compound  space group  case  functional  theoretical largest energy gap near the Fermi level [eV]  theoretical energy of the lowest unoccupied state relative to the highest occupied state [eV]
KC₂N₂I  C2/m  boron substitutional on carbon, 1 in 8  DFT-r2SCAN  4.252  0.560